Crystal & Space group & Functional & net spin moment [Bohr magnetons per atom] \\
\hline
MnFe2CoNi8 & Pmm2 & r2SCAN & 1.39 \\